Calculated properties

DFT (PBE) predicts that the neutral point defect Au_{Ag} in K₄AgAuSb₂ (#12) (32-atom cell, chemical potentials of the pure elements) (remark: doubtful) has an E_f of -0.41 eV.

PBEsol+D3 predicts that Cu₄OSe (110) (#215) (6.6 Å slab) (remark: doubtful: it includes the strain energy of another functional's geometry) has a surface energy per unit area of 0.75 J/m2.